Calculated properties

Compound & Symmetry & Case & Method & Remark & Result \\
\hline
silicon (100) surface in the 2×1 reconstruction with one hydrogen atom at each end of every dimer & - & etch step (*Si)SiH3 → *SiH + SiH2(g) (SiH2 leaving; once the site has reacted with 2 H2), 1.18 nm² cell & HSE06-D3(BJ)//r2SCAN+rVV10 with a ωB97M-V cluster correction & r2SCAN+rVV10 missed its lab check on desorption; may include the relief of strain in an etched pit & net energy change of the reaction ending in isolated products 2.57 eV \\
amorphous In-Ga-Zn oxide (In:Ga:Zn = 2:3:1) & - & Ga atom (bonded to 4 O; 3.34 Å from the defect) at interstitial H (charge -1; as a hydroxyl; nearest metals Ga at 2.5 Å, Ga at 2.7 Å, In at 2.8 Å, In at 3.0 Å and Ga at 3.2 Å) & LAK on r2SCAN geometries & such values missed their lab check; a learned potential made the glass; it may ionize in a larger cell; metals trap two of the electrons, and in HSE06 such forms are almost never as stable as charge +1 & NQCC C_Q for Ga-71 11.9 MHz \\
zinc-blende InAs & - & Cr-on-In substitution, with the pure elements as reservoirs & r2SCAN+rVV10 with HSE06 band edges & not checked against measurements & formation energy ΔE$_{f}$ with the Fermi level at the center of the bandgap 1.36 eV; equilibrium charge state for a mid-gap Fermi level 1 e \\
amorphous InGaZnO$_{4}$ with a surface OH density of 6.9 nm⁻² & - & Cl atom (in Cl2Hf; bonded to Hf; one of 2 alike) of the adsorbed product of the step O-H* + O-HfCl3* → (O)2HfCl2* + HCl (earlier: HfCl4 binds at O-H and loses Cl as HCl), coverage 0.86 per nm² & r2SCAN on r2SCAN+rVV10 geometries & one small patch, and a learned potential made the glass; the surface is metastable, as it has a lower form; the product may have lower forms & Bader atomic charge q(Cl) in the electronic ground state -0.66 e; Bader charge on Cl in the core-hole state, including the charge of the hole 0.10 e; adsorbate's uptake of Bader electrons in response to core ionisation (overstates the charge transfer) 0.22; range (max − min) of Cl 2p3/2 shifts over like atoms in the initial-state approximation 0.28 eV \\
cobalt silicide (CoSi$_{2}$) & Fm$\bar{3}$m, no. 225 & randomly located carbon interstitial defects (C_i), 12.1 per 100 lattice sites, begun on the site that a DFT search chose & LDA on PBEsol geometries & the interstitials may not be on their most stable site; the lattice partly rebuilt itself on relaxing; some light atoms bonded to each other; not fully relaxed & density of states at the Fermi level 0.28 states/(eV atom) \\
ferroelectric Pca2_1 ZrO$_{2}$(001) film sandwiched between Pd(111) electrodes under short-circuit conditions & - & 8 cation planes thick, fcc Pd strained to fit the film, abrupt single-domain model, polarization counted from cubic fluorite & PBEsol on r2SCAN+rVV10 geometries & the same calculation in r2SCAN+rVV10 missed its lab check; the electrode is strained by up to 5.9%; includes any change in the interface's bonding & Φ$_{n}$(P away from electrode) − Φ$_{n}$(P toward electrode) -0.31 eV \\
the gas-phase ligand exchange RuCl2(CO)3 + BH3 → RuHCl(CO)3 + BH2Cl & - & - & transition-state theory with Eckart tunneling on CCSD(T)//ωB97X-D3(BJ) & not checked against measurements; in ωB97M-V at 300 °C it's limited by collisions, so only an upper bound; overstated, as the saddle lies below the reactants; its basis overbinds saddles with such heavy atoms, so the barrier is probably too low & log₁₀[k$_{∞}$(100 °C)/(cm³ molec⁻¹ s⁻¹)] -9.2; log₁₀[k$_{∞}$(200 °C)/(cm³ molec⁻¹ s⁻¹)] -9.2; log₁₀[k$_{∞}$(300 °C)/(cm³ molec⁻¹ s⁻¹)] -9.1; log₁₀[k$_{∞}$(400 °C)/(cm³ molec⁻¹ s⁻¹)] -9.1 \\
O_i near the a-HfO$_{2}$/a-InGaZn$_{4}$O$_{7}$ interface & - & 1.2 Å into the amorphous HfO2 from interface 1, bonded to 2 O at charge +2, bonded to 2 Hf + 1 Zn at charge -2 & r²SCAN & one site in one model; a metastable level in HSE06; the glass itself may hold the carrier; the defect moves or rebonds away from this site; the same calculation in HSE06 missed its lab check & (0/-1) charge transition level above the a-InGaZn$_{4}$O$_{7}$ VBM 0.99 eV \\
bare tungsten(110) & - & MoCl5 adsorbed on a full inhibitor layer of butylamine (bound by BuNH2 → C4H10N* + ½ H2; 6.1 per nm²), 1.48 nm² cell & rev-vdW-DF2//r2SCAN+rVV10 & not checked against measurements; the adsorbed precursor is ionized, so this holds only at about one per cell & molecular ΔE$_{ads}$ (negative for binding) -1.31 eV \\
MgSiO$_{3}$ with an amorphous structure & - & reaction Mg-O + H2O → Mg-OH + H-O of one molecule with one Mg-O bond, at one 1.99 Å bond picked as typical, with the attacked Mg bonded to 5 O, and the leaving O to 1 Si and 2 Mg at angles of 121° and 145° to the bond & PBE0-D3(BJ) on r2SCAN+rVV10 geometries & a learned potential made the glass; the attacked bond doesn't fully break; the product is barely a minimum & calculated zone-center band gap of the transition-state supercell 6.21 eV; calculated Γ-point band gap of the product supercell 6.20 eV \\
hafnium zirconium oxide (HfZrO$_{4}$) & Pc, no. 7 & C-on-O substitution paired with a Mg-on-Hf substitution, polar orthorhombic phase, Hf and Zr in alternate (001) planes, charge +2, at a 3-fold site of O, C1 symmetry, local vibrational mode: the highest of 3, mainly a stretch of O-C & r²SCAN & its lab check passed, but had no case like this & Δω$_{harm}$ (¹²C→¹³C at defect C) -31.2 cm^-1; Δω$_{harm}$ (¹⁶O → ¹⁸O at an O site 1.30 Å from the defect C) -23.7 cm^-1 \\
gas-phase dissociation NiF(acac)⁺ → Ni(acac)⁺ + F & - & acac: acetylacetonato & ωB97M-V//ωB97X-D3(BJ) & not checked against measurements; a ground state's spin is unsure; spin-contaminated & dissociation energy at 0 K 3.08 eV \\